DFT results

formula  symmetry  theory  result
orthorhombic GaHfRu2  No. 71  HSE06  calculated Eg 0.00 eV
wurtzite MgSe  -  SevenNet-0+D3(BJ) (machine-learned potential)  V/N 26.0 A^3/atom